Computed values

With HSE06 hybrid DFT, we obtain for tetragonal BaCdI₄ (I4₁/a, #88) a theoretical least direct gap of 3.60 eV.